First-principles data

crystal, symmetry, case, functional, remark, density of states within about 0.2 eV of the Fermi energy [states/eV per atom]
Mo4V(0001) surface, R-3m, film thickness 4.5 Å, HSE06, -, 1.004
Mo3Nb2(10-11) surface, R-3m, film thickness 11.2 Å, r2SCAN, -, 0.767
Al5Ir4Nb(110) surface, P4/mmm, film thickness 4.2 Å, HSE06, -, 0.321
FeTaZr2, -, "thin film exposing the (110) face, about 9 Å thick, with cobalt in place of the outermost iron", HSE06, -, 0.548
ZrAg2In, P4mm, "(110) surface, 4.5 Å film", r2SCAN, -, 0.856
SnRh2Y3(101) surface, P4/mmm, film thickness 9.7 Å, mBEEF, -, 0.567
NiScMg, -, "thin film exposing the (001) face, thickness: approx. 8 Å, indexing: ordered cell, substitution: Cd for outermost Mg", HSEsol+SOC, -, 0.648
Cu2Pd3(101) surface, P4/mmm, film thickness 10.8 Å, r2SCAN, doubtful, 0.848